{"compound": "tetragonal ordered CsGeCl1.5Br1.5", "space_group": "P4mm", "method": "PBEsol", "formation energy [eV per atom]": -1.31}
{"compound": "rhombohedral HfGeSi4N8", "space_group": "R3m", "method": "PBE", "remark": "doubtful", "unit-cell parameter c [angstrom]": 14.27}